compound	space group	system	theory	remark	result
6-atom Cu cluster on a single sheet of h-BN	-	no reaction with the surface	r2SCAN+rVV10	this method missed its lab check; the flat form isn't level	energy of the heaped or upright form less the flat-lying form -0.27 eV
pair of neutral S and Pd atoms in vacuum	-	lowest-lying state found, classical elastic scattering, repulsive part of the interaction, vs. relative kinetic energy	scalar-relativistic ωB97M-V	not checked against measurements	diffusion cross section at 100 eV 3.66 Å²; diffusion cross section at 300 eV 2.33 Å²; diffusion cross section at 1000 eV 1.23 Å²; diffusion cross section at 3000 eV 0.596 Å²
gas-phase dissociative electron attachment e⁻ + MoO2Cl2(py) → MoOCl2(py)⁻ + O	-	py: pyridine	ωB97M-V//ωB97X-D3(BJ)	not checked against measurements; spin-contaminated	E_th (thermochemical, 0 K) 3.71 eV
clean C54-TiSi2(001)	-	reaction Hf(NMe2)4 → C8H23HfN4* + H* (by C-H scission; Hf(NMe2)4 = tetrakis(dimethylamido)hafnium) at a full inhibitor layer of butanethiol (bound by BuSH → C4H9S* + H*; 5.1 per nm²), 1.57 nm² supercell	rev-vdW-DF2//r2SCAN+rVV10	not checked against measurements; a higher saddle may lie on the way; an unconfirmed saddle; the slab has a lower form	E_TS − E(separated reactants) 2.92 eV; energy barrier with respect to the adsorbed state 3.40 eV; inhibitor-induced shift in transition-state energy (inhibited minus uninhibited surface, each at its best site) 5.18 eV
diamond cubic Si	Fd-3m	interstitial C, charge -1, spin 1/2, about Cs symmetry, nucleus: Si with 4 Si at 2.33 to 2.36 Å, 5.49 Å from the atom with the most spin, mean of 2 alike	r2SCAN on HSE06 geometries	-	net spin within the atom's Voronoi cell 0.010 electrons
Co (0001), bare	-	reaction [C4H9S]* + MoO2Cl2 → Cl* + [C4H9S]MoO2Cl at a full inhibitor layer of butanethiol (bound by BuSH → C4H9S* + ½ H2; 6.1 per nm²), 1.47 nm² supercell	optB88-vdW//r2SCAN+rVV10	not checked against measurements	reaction energy with the products still adsorbed, referenced to the separated reactants 0.96 eV
gas-phase ion-pair formation e⁻ + ZnMe(NEt2) → Zn(NEt2)⁺ + CH3⁻ + e⁻	-	-	ωB97M-V//ωB97X-D3(BJ)	not checked against measurements	E_th (thermochemical, 0 K) 10.36 eV
the gas-phase dissociative electron attachment e⁻ + Ta(OEt)3 → Ta(OEt)2 + OEt⁻	-	-	B2GP-PLYP-D3(BJ)//ωB97X-D3(BJ)	not checked against measurements; a ground state's spin is unsure	E_th (thermochemical, 0 K) 3.30 eV
bare amorphous InGaZnO4	-	Cl atom (in Cl3Si; bonded to Si; one of 2 alike) of reacted SiCl4 (split into Cl3Si (on O and Zn) and Cl (on Ga)), coverage 0.86 per nm²	HSE06 ΔSCF on r2SCAN+rVV10 geometries	its lab check passed, but had no case like this; one small patch, and a learned potential made the glass; other products may be lower	Cl 2p3/2 XPS binding energy referred to the vacuum level of the surface before adsorption and calibrated to a single measured peak 205.92 eV
hydroxylated α-cristobalite SiO2(101) with 4.9 single silanols per nm²	-	reaction O-Hf(NEtMe)3* + NH2 → O-Hf(NEtMe)2(NMeCHMe)* + NH3 (hydrogen abstraction by a radical; following O-H* + Hf(NEtMe)4 → O-Hf(NEtMe)3* + HNEtMe; the grafted Hf is bonded to one O and one OH of the surface), 1.63 nm² surface cell	r2SCAN+rVV10	not checked against measurements; no saddle was found	E_act, measured from the start of the reaction coordinate 0.00 eV; overall energy barrier including desorption (largest rise from any state to a later one) 0.14 eV
amorphous HfO2 sandwiched between two W(110) electrodes	-	Hf atom (bonded to 5 O at 2.05 to 2.20 Å and 1 W at 2.83 Å; 2.6 Å into the amorphous HfO2 from the electrode's outer plane) in a stack	LAK ΔSCF on r2SCAN geometries	atoms' shifts narrowly missed their lab check; one small model of the interface; the stack has a lower, rebuilt form; the oxide's binding energies are probably too high	offset of the solid's Fermi-referenced Hf 4f binding energy from the vacuum-referenced Hf 4f ionization energy of gaseous HfF4 -9.39 eV
Ge(100)-(2×1) with 0.5 ML OH and 0.5 ML H (one of each on every dimer, OH all on one side of the row)	-	band of the O-H stretch of OH bonded to Ge (one mode per cell) at the reacting site after the step O-H* + SiMe3(NMe2) → O-SiMe3* + HNMe2, cell area 1.3 nm²	rev-vdW-DF2	the product may have lower forms	harmonic frequency 3643 cm-1
gaseous (N,N'-diisopropylacetamidinato)copper dimer ([Cu(iPr-amd)]2)	-	C atom (bonded to 3 H and C; C-C 1.53 Å; one of 8 alike), isolated molecular species	RPBE ΔSCF on r2SCAN+rVV10 geometries	its lab check passed, but lacked some of these elements	C 1s ionization potential (IP, relative to vacuum, aligned to one experimental line) 289.84 eV; ΔBE(C 1s) vs. gas-phase CH4 (reference C bonded to 4 H) -1.00 eV
monoclinic HfO2	P21/c, #14	sodium at the hafnium position (Na_Hf), spin magnetic moments of 1 and 0 μB in charge states 0 and -1, respectively, metastable in charge state 0	HSE06 + one-dimensional multiphonon theory	the host also self-traps holes; from an extrapolated curve; near or past the s-wave limit, so it only shows fast capture; such values missed their lab check badly, and real capture can be far faster	σ_p (direct multiphonon, 300 K, q = -1) 4.3e-13 cm²; σ_p (direct multiphonon, 150 K, q = -1) 9.3e-13 cm²; σ_p (direct multiphonon, 450 K, q = -1) 2.6e-13 cm²; C_p (300 K, direct multiphonon capture, defect charge q = -1 before capture) 2.8e-06 cm³/s; activation energy of the hole capture cross section near 300 K for charge state -1 -0.03 eV
isolated Mo(ads) on biaxially strained Ta(110) (ε = −1.5%, compressive)	-	-	transition-state theory on PBEsol with r2SCAN+rVV10's prefactor	not checked against measurements	hop frequency per pathway in the easiest direction at 25 °C 540 s⁻¹; hop frequency per pathway in the easiest direction at 100 °C 48000 s⁻¹; hop frequency per pathway in the easiest direction at 250 °C 8.2e+06 s⁻¹; hop frequency per pathway in the easiest direction at 400 °C 1.4e+08 s⁻¹
amorphous In-Ga-Zn-O (In:Ga:Zn = 1:2:1)	-	O atom (neighbours Zn at 1.89 Å (which has 4 O), Ga at 1.90 Å (5 O), In at 2.26 Å (6 O), In at 2.29 Å (6 O)), defect-free cell from quench 2, reconstructed into a lower-energy geometry, 1 eV spectral smearing, energy scale anchored to the experimental peak of ZnO	LAK with a full core hole on r2SCAN geometries	such values missed their lab check; a learned potential made the glass	O K-edge absorption threshold (taken at a cross-section of 0.25 Mb) 532.11 eV; center of gravity of the O K-edge absorption from 528 to 548 eV 538.69 eV; energy of the 1st of 3 peaks in the oxygen K-edge X-ray absorption spectrum 534.4 eV; O K-edge absorption peak energy (2nd of 3 peaks) 537.5 eV; O K-edge absorption peak energy (3rd of 3 peaks) 539.3 eV